First-principles data

Crystal & Theory & Remark & Activation enthalpy at 298 K (one step) [kJ/mol] \\
\hline
gas-phase reaction BH2(vinyl) → BH + C2H4 & r²SCAN-D4//PBE0-D3(BJ) & not checked against measurements; the saddle lies below the separated products & 218.6 \\